rev-vdW-DF2 run on HCO coadsorbed with acac on Mo(110) (acac preadsorbed at 2.3 nm⁻²), 1.75 nm² cell, acac: acetylacetonate (remark: the layer rearranges into a higher form than its reference, and a lower one may exist; the layer has a lower arrangement that the search missed) finished: nearest-neighbour C_ads–Mo_surf distance = 2.12 Å, nearest-neighbour O_ads–Mo_surf distance = 2.11 Å, C-H bond length of the adsorbed species = 1.10 Å, C-O bond length of the adsorbed species = 1.41 Å